| compound | symmetry | functional | result |
|---|---|---|---|
| Rb<sub>3</sub>Ba<sub>2</sub>RhO<sub>6</sub> | C2/m | r²SCAN | saturation magnetization 0.10 T |
| KYCrCl6 | C2/c | r2SCAN+U+rVV10 | saturation magnetization 0.18 T |
| MnTiO<sub>4</sub> | I-4m2 | r2SCAN+U | saturation magnetization 0.53 T |
| Ag6PtF12 | R-3 | r²SCAN | saturation magnetization 0.082 T; electron spin polarisation at ε<sub>F</sub> -100 % |
| EuH<sub>2</sub>P<sub>2</sub>O<sub>7</sub> | C2/c | r²SCAN | saturation magnetization 0.52 T |
| HfMn<sub>3</sub>P<sub>2</sub> | C2/m | r²SCAN | saturation magnetization 0.45 T; electron spin polarisation at ε<sub>F</sub> 28 % |
| BaCa<sub>2</sub>F<sub>7</sub> | C2/m | r²SCAN | saturation magnetization 0.082 T |
| VMnCo4Si2 | R-3m | r²SCAN | saturation magnetization 1.05 T; electron spin polarisation at ε<sub>F</sub> 100 % |
| Fe<sub>4</sub>AlGe | C2/m | r²SCAN | saturation magnetization 1.57 T; electron spin polarisation at ε<sub>F</sub> -30 % |
| Rh<sub>2</sub>TaSn | I4/mmm | r²SCAN | saturation magnetization 0.083 T; electron spin polarisation at ε<sub>F</sub> -22 % |
| RbK2Cu2Cl6 | C2/m | r2SCAN+rVV10 | saturation magnetization 0.037 T; electron spin polarisation at ε<sub>F</sub> -100 % |
| Rb3NpPu2Se6 | C2/m | r2SCAN+rVV10 | saturation magnetization 0.43 T |